Computed values

| formula | symmetry | system | functional | remark | nearest-neighbour Ar–Bi distance, charge state +2 [Å] |
|---|---|---|---|---|---|
| rhombohedral Bi2Se3 | R-3m | interstitial Ar | DD-RSH-CAM | the guest may have taken a host atom's site | 3.34 |